DFT results

a collision-limit estimate on ωB97M-V//PBE0-D3(BJ) predicts that the gas-phase reaction Ir(guan)3 → Ir(guan)2 + guan (guan: N,N'-diisopropyl-2-dimethylamidoguanidinato) (remark: not checked against measurements) has a log10 of an upper bound on the high-pressure rate constant in s⁻¹ (200 °C) of -8.8, a log10 of an upper bound on the high-pressure rate constant in s⁻¹ (300 °C) of -3.2 and a log10 of an upper bound on the high-pressure rate constant in s⁻¹ (400 °C) of 0.8.